Computed values

We ran rev-vdW-DF2 on adsorbed atomic H on Si-terminated NbSi2(10-12) precovered with 7.8 × 10¹⁴ F atoms/cm² (cell cross-section 1.53 nm^2) (remark: this method missed its lab check on clean surfaces; the surface itself rearranges; the layer has a lower arrangement that the search missed) and found that its formation energy referenced to gas-phase H2 is -0.24 eV and its change in E_ads with respect to the pristine surface (positive = less strongly bound) is 0.21 eV.

When a complex of a magnesium-on-zirconium substitution and a carbon-on-oxygen substitution in monoclinic ZrO2 (charge -1, spin 1/2, on the O site with 3 Zr at a mean 2.09 Å, about C1 symmetry, nucleus: Zr with 6 O at 2.05 to 2.29 Å and 1 C at 2.61 Å, 2.61 Å from the atom with the most spin) is calculated with DD-PBE0 on HSE06 geometries (remark: this charge is never the stable one; the isotropic part lacks core polarization), the axial hyperfine parameter b of ⁹¹Zr (defined by A∥ = a + 2b) is -9.39 MHz.